[Boltzmann equation in PET-MAD, on a structure that the potential relaxed and DFT didn't] ZnMoN2 (space group P63mc), temperature: 300: relative coherence contribution to the lattice thermal conductivity at room temperature (BTE, machine-learned potential) = 0.52 %, relative contribution of four-phonon processes to the scattering of heat-carrying modes at room temperature, from the Boltzmann transport equation with a machine-learned potential = 5.9 %, MLIP-BTE mean free path Λ_50 at 50% thermal conductivity accumulation at room temperature = 28.5 nm, lattice thermal conductivity κ_a at room temperature (Boltzmann transport, ML potential) = 28.03 W/m·K, lattice thermal conductivity along the b axis at room temperature from the Boltzmann transport equation with a machine-learning potential = 28.03 W/m·K, κ_L along c at room temperature (MLIP-BTE) = 10.28 W/m·K
[Boltzmann equation in PET-OMat, on a structure that the potential relaxed and DFT didn't] AgCu3FeTiTa2O12 (space group P-1), temperature: 300: relative coherence contribution to the lattice thermal conductivity at room temperature (BTE, machine-learned potential) = 18.59 %, relative contribution of four-phonon processes to the scattering of heat-carrying modes at room temperature, from the Boltzmann transport equation with a machine-learned potential = 11.7 %, MLIP-BTE mean free path Λ_50 at 50% thermal conductivity accumulation at room temperature = 6.3 nm, lattice thermal conductivity κ_a at room temperature (Boltzmann transport, ML potential) = 3.83 W/m·K, lattice thermal conductivity along the b axis at room temperature from the Boltzmann transport equation with a machine-learning potential = 3.43 W/m·K, κ_L along c at room temperature (MLIP-BTE) = 3.66 W/m·K
[Boltzmann equation in PET-MAD, on a structure that the potential relaxed and DFT didn't] YBO3 (space group C2/c), temperature: 300: relative coherence contribution to the lattice thermal conductivity at room temperature (BTE, machine-learned potential) = 6.72 %, relative contribution of four-phonon processes to the scattering of heat-carrying modes at room temperature, from the Boltzmann transport equation with a machine-learned potential = 3.5 %, MLIP-BTE mean free path Λ_50 at 50% thermal conductivity accumulation at room temperature = 51.1 nm, lattice thermal conductivity κ_a at room temperature (Boltzmann transport, ML potential) = 5.80 W/m·K, lattice thermal conductivity along the b axis at room temperature from the Boltzmann transport equation with a machine-learning potential = 6.08 W/m·K, κ_L along c at room temperature (MLIP-BTE) = 6.99 W/m·K
[Boltzmann equation in PET-MAD, on a structure that the potential relaxed and DFT didn't] InRhO3 (space group R3c), temperature: 300: relative coherence contribution to the lattice thermal conductivity at room temperature (BTE, machine-learned potential) = 0.83 %, relative contribution of four-phonon processes to the scattering of heat-carrying modes at room temperature, from the Boltzmann transport equation with a machine-learned potential = 3.2 %, MLIP-BTE mean free path Λ_50 at 50% thermal conductivity accumulation at room temperature = 114.8 nm, lattice thermal conductivity κ_a at room temperature (Boltzmann transport, ML potential) = 24.98 W/m·K, lattice thermal conductivity along the b axis at room temperature from the Boltzmann transport equation with a machine-learning potential = 24.98 W/m·K, κ_L along c at room temperature (MLIP-BTE) = 23.51 W/m·K
[Boltzmann equation in PET-OMat, on a structure that the potential relaxed and DFT didn't] Li2HfTiRh2GeSi (space group R3m), temperature: 300: relative coherence contribution to the lattice thermal conductivity at room temperature (BTE, machine-learned potential) = 1.54 %, relative contribution of four-phonon processes to the scattering of heat-carrying modes at room temperature, from the Boltzmann transport equation with a machine-learned potential = 3.6 %, MLIP-BTE mean free path Λ_50 at 50% thermal conductivity accumulation at room temperature = 46.4 nm, lattice thermal conductivity κ_a at room temperature (Boltzmann transport, ML potential) = 10.26 W/m·K, lattice thermal conductivity along the b axis at room temperature from the Boltzmann transport equation with a machine-learning potential = 10.26 W/m·K, κ_L along c at room temperature (MLIP-BTE) = 8.35 W/m·K
[Boltzmann equation in PET-MAD, on a structure that the potential relaxed and DFT didn't] KYMg4Se4S2 (space group P-3m1), temperature: 300: relative coherence contribution to the lattice thermal conductivity at room temperature (BTE, machine-learned potential) = 2.00 %, relative contribution of four-phonon processes to the scattering of heat-carrying modes at room temperature, from the Boltzmann transport equation with a machine-learned potential = 12.0 %, MLIP-BTE mean free path Λ_50 at 50% thermal conductivity accumulation at room temperature = 31.0 nm, lattice thermal conductivity κ_a at room temperature (Boltzmann transport, ML potential) = 9.55 W/m·K, lattice thermal conductivity along the b axis at room temperature from the Boltzmann transport equation with a machine-learning potential = 9.55 W/m·K, κ_L along c at room temperature (MLIP-BTE) = 2.01 W/m·K
[Boltzmann equation in PET-MAD, on a structure that the potential relaxed and DFT didn't] Ba3GeTe5 (space group Pnma), temperature: 300: relative coherence contribution to the lattice thermal conductivity at room temperature (BTE, machine-learned potential) = 59.47 %, relative contribution of four-phonon processes to the scattering of heat-carrying modes at room temperature, from the Boltzmann transport equation with a machine-learned potential = 15.5 %, MLIP-BTE mean free path Λ_50 at 50% thermal conductivity accumulation at room temperature = 3.2 nm, lattice thermal conductivity κ_a at room temperature (Boltzmann transport, ML potential) = 0.24 W/m·K, lattice thermal conductivity along the b axis at room temperature from the Boltzmann transport equation with a machine-learning potential = 0.25 W/m·K, κ_L along c at room temperature (MLIP-BTE) = 0.27 W/m·K
[Boltzmann equation in PET-MAD, on a structure that the potential relaxed and DFT didn't] MgH2 (space group P-31m), temperature: 300: relative coherence contribution to the lattice thermal conductivity at room temperature (BTE, machine-learned potential) = 1.22 %, relative contribution of four-phonon processes to the scattering of heat-carrying modes at room temperature, from the Boltzmann transport equation with a machine-learned potential = 6.4 %, MLIP-BTE mean free path Λ_50 at 50% thermal conductivity accumulation at room temperature = 54.8 nm, lattice thermal conductivity κ_a at room temperature (Boltzmann transport, ML potential) = 18.43 W/m·K, lattice thermal conductivity along the b axis at room temperature from the Boltzmann transport equation with a machine-learning potential = 18.43 W/m·K, κ_L along c at room temperature (MLIP-BTE) = 18.21 W/m·K
[Boltzmann equation in PET-MAD, on a structure that the potential relaxed and DFT didn't] GeTe (space group P63mc), temperature: 300: relative coherence contribution to the lattice thermal conductivity at room temperature (BTE, machine-learned potential) = 1.50 %, relative contribution of four-phonon processes to the scattering of heat-carrying modes at room temperature, from the Boltzmann transport equation with a machine-learned potential = 13.6 %, MLIP-BTE mean free path Λ_50 at 50% thermal conductivity accumulation at room temperature = 34.3 nm, lattice thermal conductivity κ_a at room temperature (Boltzmann transport, ML potential) = 5.42 W/m·K, lattice thermal conductivity along the b axis at room temperature from the Boltzmann transport equation with a machine-learning potential = 5.42 W/m·K, κ_L along c at room temperature (MLIP-BTE) = 0.42 W/m·K [lab value: GeTe (R3m): thermal conductivity = 2.04 W/(m K) (lattice part), thermal conductivity = 7 W/(m K) (300 K)]
[Boltzmann equation in PET-MAD, on a structure that the potential relaxed and DFT didn't] Zn2Ga2SnAs4Se (space group I-4m2), temperature: 300: relative coherence contribution to the lattice thermal conductivity at room temperature (BTE, machine-learned potential) = 1.26 %, relative contribution of four-phonon processes to the scattering of heat-carrying modes at room temperature, from the Boltzmann transport equation with a machine-learned potential = 10.9 %, MLIP-BTE mean free path Λ_50 at 50% thermal conductivity accumulation at room temperature = 117.5 nm, lattice thermal conductivity κ_a at room temperature (Boltzmann transport, ML potential) = 15.60 W/m·K, lattice thermal conductivity along the b axis at room temperature from the Boltzmann transport equation with a machine-learning potential = 15.60 W/m·K, κ_L along c at room temperature (MLIP-BTE) = 9.50 W/m·K
[Boltzmann equation in PET-MAD, on a structure that the potential relaxed and DFT didn't] HfZr2GeO8 (space group I-42m), temperature: 300: relative coherence contribution to the lattice thermal conductivity at room temperature (BTE, machine-learned potential) = 9.61 %, relative contribution of four-phonon processes to the scattering of heat-carrying modes at room temperature, from the Boltzmann transport equation with a machine-learned potential = 8.6 %, MLIP-BTE mean free path Λ_50 at 50% thermal conductivity accumulation at room temperature = 14.1 nm, lattice thermal conductivity κ_a at room temperature (Boltzmann transport, ML potential) = 5.02 W/m·K, lattice thermal conductivity along the b axis at room temperature from the Boltzmann transport equation with a machine-learning potential = 5.02 W/m·K, κ_L along c at room temperature (MLIP-BTE) = 4.03 W/m·K
[Boltzmann equation in PET-MAD, on a structure that the potential relaxed and DFT didn't] Pt3TiO8 (space group Pmc21), temperature: 300, grain: 50: relative coherence contribution to the lattice thermal conductivity at room temperature (BTE, machine-learned potential) = 0.77 %, relative contribution of four-phonon processes to the scattering of heat-carrying modes at room temperature, from the Boltzmann transport equation with a machine-learned potential = 3.8 %, MLIP-BTE mean free path Λ_50 at 50% thermal conductivity accumulation at room temperature = 129.5 nm, lattice thermal conductivity κ_a at room temperature (Boltzmann transport, ML potential) = 41.18 W/m·K, lattice thermal conductivity along the b axis at room temperature from the Boltzmann transport equation with a machine-learning potential = 14.88 W/m·K, κ_L along c at room temperature (MLIP-BTE) = 25.99 W/m·K